{"compound": "L12 Ni3Fe (111)", "space_group": "Pm-3m", "system": "10.2 Å film", "method": "PBE", "density of states N(E) averaged over approximately EF ± 0.2 eV [states/eV per atom]": 0.829, "spin polarization around the Fermi energy [%]": -66.65, "largest local spin magnetic moment μ_spin [Bohr magnetons]": 3.003}
{"compound": "gold selenide AuSe", "space_group": "C2/m", "system": "(010) slab, 3.7 Å film", "method": "PBEsol", "density of states N(E) averaged over approximately EF ± 0.2 eV [states/eV per atom]": 0.216}